| Crystal | Space group | Theory | Remark | Enthalpy of formation [eV per atom] |
|---|---|---|---|---|
| YV₂Al₄ | I4/mmm, #139 | LDA | doubtful: it includes the strain energy of another functional's geometry | -0.36 |
| LaRuSi₂ | Cmcm, #63 | GGA-PBEsol | - | -0.75 |
| LiZrPt2 | P4/mmm | MACE-MPA-0 (machine-learned potential) | - | -0.92 |
| BaO₄ | C2/c, #15 | r²SCAN | - | -1.15 |
| MnHg3S2Te2 | R-3m | r²SCAN | - | -0.22 |
| KAg3HgC6N6 | P312 | GGA-PBEsol | doubtful: it relaxed to a cell whose proportions differ from the given one's by over 8% | 0.41 |
| BaLaTi2S5 | P4/mmm | WC | doubtful: it includes the strain energy of another functional's geometry | -1.92 |
| Zn2GaPN4 | I-4 | RPA@r²SCAN | doubtful: it includes the strain energy of another functional's geometry | -0.54 |
| Co₃Mo₂Al | P4/mmm, #123 | r²SCAN | - | -0.07 |
| TiMoSe₄ | Cm, #8 | r²SCAN-L | doubtful: it includes the strain energy of another functional's geometry | -0.84 |
| CdHfRh₄Zn₂ | P4/mmm, #123 | PET-MAD-S 1.6 (machine-learned potential) | - | -0.61 |
| Pr₂O₂Se | P-3m1, #164 | GGA-PBEsol | - | -3.06 |
| Mg₃Cu₄Al | I4/mmm, #139 | LDA | - | -0.11 |
| C₇H₄Br₂O | P2₁/m, #11 | rVV10 | - | -0.14 |
| Cu3PO4 | P-43m | PBEsol+D3(BJ) | - | -0.99 |
| InC₄S₂F₂ | P-1, #2 | vdW-DF-C09 | doubtful: it includes the strain energy of another functional's geometry | -0.31 |
| Hf₂CrPt | P4/mmm, #123 | r²SCAN | - | -0.51 |
| RuP | Pnma, #62 | r²SCAN | - | -0.62 |
| MgHfYAg | P4mm, #99 | PET-MAD-S 1.6 (machine-learned potential) | - | -0.04 |
| Hf4TiC5 | R-3m | PET-OMat-S (machine-learned potential) | - | -0.95 |
| LaHfSbO₆ | P312, #149 | RPA@r²SCAN | - | -2.93 |
| RbMg4Bi3 | P4/mmm | r²SCAN+D3(BJ) | doubtful: it includes the strain energy of another functional's geometry | -0.44 |
| Heusler Ni₂CuSn | - | GGA-PBEsol | - | -0.18 |
| AuGa2Sb3As6 | P3m1 | r²SCAN-L | doubtful: it includes the strain energy of another functional's geometry | 0.02 |
| CoNiAl | I4mm, #107 | BEEF-vdW | - | -0.30 |
| BaCaAu₂As₂ | P-3m1, #164 | PET-OMat-S (machine-learned potential) | - | -0.90 |
| CuInSbO₄ | Imma, #74 | PBEsol+D3(BJ) | doubtful: it includes the strain energy of another functional's geometry | -1.12 |
| IrPt2Al4 | C2/m | SevenNet-0 (machine-learned potential) | - | -0.81 |
| AlPGeS | P3m1 | r²SCAN+D3(BJ) | - | -0.56 |
| Ag₂CdSiTe₄ | Aem2, #39 | r²SCAN | - | -0.15 |
| Pd2Te | P63/mmc | PET-MAD-S 1.6 (machine-learned potential) | - | -0.23 |
| ordered SnS₁.₅Te₀.₅ | P3m1, #156 | RPA@r²SCAN | - | -0.42 |